DFT results

Q: What does TM give for W substituting for Sc in ScZrRh2 [P4/mmm] (1 in 8) (remark: doubtful: it includes the strain energy of another functional's geometry)?
A: The substitution energy E$_{sub}$ is 2.63 eV.

Q: What does HSE give for the (11-20) surface of Bi2SbTe [R-3m] (11.5 Å film)?
A: The calculated VBM–CBM gap is 0.00 eV.

Q: What does r²SCAN give for neutral antisite Nb on the Cu sublattice in NbIrCu$_{4}$ [No. 216] (periodic cell with 24 atoms)?
A: The near-Fermi-level density of states (DOS, window half-width ≈ 0.4 eV) is 0.478 states/eV per atom.

Task: estimate the GGA-PBEsol result for a (001)-oriented film of Sc$_{2}$Zr$_{2}$N$_{3}$ (thickness: approx. 11 Å, indexing: ordered cell).
Answer: E$_{vac}$ − E$_{F}$ 3.46 eV

Q: What does PBEsol+DMFT give for MgNi2Al [Fm-3m]?
A: The maximum long-time d-shell magnetic moment in the paramagnetic phase is 0.080 μ_B, the highest instantaneous on-site magnetic moment of the d electrons is 0.917 μ_B and the quasiparticle mass enhancement 1/Z is 1.258.

Task: estimate the HSE result for a Bi-for-Sn substitution (site 2 of 3) in Sn$_{5}$Te$_{7}$ [No. 164] (sublattice concentration 1/15).
Answer: near-Fermi-level density of states (DOS, window half-width ≈ 0.4 eV) 0.427 states/eV per atom

Task: estimate the r²SCAN result for ScAgF$_{4}$ [No. 14].
Answer: average volume per atom 14.3 Å³/atom

Task: estimate the AM05 result for the neutral In vacancy in indium(I) selenide [No. 194] (24-atom host supercell, In-rich regime) (remark: doubtful: it includes the strain energy of another functional's geometry).
Answer: formation enthalpy -0.05 eV

Q: What does rVV10 give for a Bi-for-Pt substitution (site 2 of 2) in ZrTa$_{2}$Pt$_{2}$Se$_{10}$ [No. 156] (sublattice concentration 1/6)?
A: The near-Fermi-level density of states (DOS, window half-width ≈ 0.4 eV) is 0.399 states/eV per atom.

Task: estimate the GGA-PBEsol result for ScMnAsO [No. 129].
Answer: near-Fermi-level density of states (DOS, window half-width ≈ 0.4 eV) 0.381 states/eV per atom, spin polarization near the Fermi level -22.69 % and highest spin moment of any atom 1.688 μ_B

Task: estimate the GGA-PBEsol result for CoPdGe$_{2}$Si$_{2}$(11$\bar{2}$0) surface [No. 160] (7.9 Å thick film).
Answer: near-Fermi-level density of states (DOS, window half-width ≈ 0.2 eV) 0.465 states/eV per atom

Task: estimate the SCAN+rVV10 result for Sb substituting for Fe (15-fold site) in Fe5Si3 [P63/mcm] (1 in 20).
Answer: near-Fermi-level density of states (DOS, window half-width ≈ 0.4 eV) 0.591 states/eV per atom, spin polarization near the Fermi level -47.62 % and highest spin moment of any atom 2.305 μ_B